Simulation summary

PBE predicts that a (010)-oriented ordered Sc0.8Al0.2N surface in Immm, No. 71 (slab thickness = 8.9 Å) (remark: doubtful: it includes the strain energy of another functional's geometry) has a surface energy of 1.07 J/m2.